Simulation summary

At the HSE level, MoSBr [No. 216] shows a theoretical smallest direct gap of 1.81 eV.
According to r2SCAN+rVV10, BaBeO2 [No. 140] has a compression modulus of 73 GPa.
At the r²SCAN level, YCoGa [Pnma] shows a maximum spin polarization of the current over all directions of 16 %, a maximum altermagnetic splitting ΔE_max of 0.34 eV, an average altermagnetic spin splitting of 0.046 eV and an altermagnetic (AM) stabilisation energy ΔE = min(E_non-AM) − min(E_AM) of 17.7 meV per magnetic atom.
At the r2SCAN+U level, La2MgVO6 [R-3] shows a formation energy from the elements of -3.4 eV per atom.
According to r2SCAN+U, Fe3SbAs2O12 [No. 14] has a maximum spin polarization of the current over all directions of 0.0 %, a maximum altermagnetic splitting ΔE_max of 0.00 eV, an average altermagnetic spin splitting of 0.000 eV and an altermagnetic (AM) stabilisation energy ΔE = min(E_non-AM) − min(E_AM) of -1.0 meV per magnetic atom.
At the r2SCAN+rVV10 level, a (100)-oriented rock-salt YSb surface [No. 225] shows a WF of 4.1 eV.
According to r²SCAN, Cu3Ni2O5 [No. 1] has a largest site-resolved magnetic moment of 1.54 Bohr magnetons, a volume magnetization μ_0M of 0.00 T and a FM stabilisation energy against the most favourable competing order of -27.3 meV per magnetic atom.
At the r2SCAN linear response level, CaCrAs [P4/nmm] shows a θ_CW (linear response) of -1977 K.
According to r²SCAN, BaAlSn [No. 156] has a total magnetic moment per atom of 0.0 μ_B/atom.
According to r²SCAN, YNi2Si3 [No. 139] has a total magnetic moment per atom of 0.0 μ_B/atom.
At the HSE level, Na2MnH2O [No. 9] shows a theoretical smallest direct gap of 3.58 eV and a density ρ of 2.61 g cm⁻³.
At the r2SCAN+rVV10 level, KAg2BS3 [No. 59] shows a volume per atom of 21 Å^3/atom.